DFT results

compound  symmetry  method  remark  formation energy [eV atom⁻¹]
Sc2Co3Ga  R-3m  BEEF-vdW  doubtful: it includes the strain energy of another functional's geometry  -0.39
K2MgCl2I2  I4/mmm  r2SCAN meta-GGA  -  -1.95
RbNaPo  P4/nmm  PET-MAD-S 1.6 (machine-learned potential)  -  -1.09
CaZnOS  P63mc  PBEsol+D3(BJ)  -  -2.09
Y4NO3  Pm-3m  SevenNet-l3i5 (machine-learned potential)  -  -2.58
Mg3In2Ge3  Immm  PET-OMAD-S (machine-learned potential)  -  -0.05
SnCd2HgS4  I-42m  PET-OMat-S (machine-learned potential)  -  -0.39
BaAg2ZnSi  Imm2  r2SCAN meta-GGA  -  -0.18
Sb4Se2S3  C2/c  rev-vdW-DF2  -  -0.17
Ti2RuNi2Al5  P4/mmm  r2SCAN+rVV10  -  -0.59
Sr3MoO6  P21/c  r2SCAN meta-GGA  -  -2.90
Ta2Ag  Fmmm  HSE06 hybrid DFT  doubtful: it includes the strain energy of another functional's geometry  0.15